First-principles data

Calculations on an unsupported 6-cation-layer ZrO2 (101) slab cleaved from the tetragonal P42/nmc phase (indexed on a 3.6 × 3.6 × 5.2 Å cell, with 2 H2O taken up on each face, doped with 2 Y for Zr and 1 O vacancy per 45 Å² cell, dopants in the outermost cation layer) with one-shot HSE06 on r2SCAN+rVV10 orbitals and geometries (remark: not checked against measurements) yield an E_sol (from bixbyite Y2O3, releasing m-ZrO2) of -0.631 eV per Y.
With r2SCAN, we obtain for an H atom (of a hydroxyl; nearest O at 0.994 and 1.72 Å; its O has In at 2.15 Å (which has 6 O), In at 2.17 Å (5 O), In at 2.40 Å (6 O)) at interstitial H (charge +1; as a hydroxyl; nearest metals In at 2.6 Å, Ga at 2.6 Å, In at 2.7 Å, In at 3.1 Å and In at 3.2 Å) in non-crystalline In–Ga–Zn oxide with [In]:[Ga]:[Zn] = 2:1:3 (remark: such values missed their lab check, which had only other elements; a learned potential made the glass; includes a lasting rearrangement of the glass) a C_Q(²H) of 0.206 MHz and an electric-field-gradient (EFG) asymmetry η of 0.06.
Calculations on (011)-twinned MnP-type NiSi with Ni replaced by Co at the twin boundary (1.51 solute atoms/nm²) with PBEsol + Landauer transport (remark: the same calculation in r2SCAN missed its lab check on pure metals' clean boundaries; the solute hardly binds there; the solute's site lies off the boundary plane; may not be converged) yield a change in specific resistance relative to the clean grain boundary of 0.34 fΩ m², an area-specific resistance of 2.12 fΩ m², an average electron reflection coefficient of 54.7 % and a Landauer conductance divided by cross-sectional area of 0.2582 ×10¹⁵ S/m².
With HSE06, we obtain for an Al dopant on a Sn site complexed with a Sb dopant on a Sn site (AlSn–SbSn) in rutile SnO2 (most stable configuration of each charge state) (remark: the supercell may bias an open shell's anisotropy; not checked against measurements) a formation energy shift per percent of tensile biaxial (001) strain, q = +1, at EF = EV of 126 meV/%, a minimum ∂E_form/∂ε over orientations, uniaxial tension along [100] with lateral relaxation, charge state +1, Fermi level at Ev of 24 meV/% and a max. dE_f/dε over orientations (uniaxial stress ∥ [100], tensile ε > 0, q = +1, EF = E_VBM) of 29 meV/%.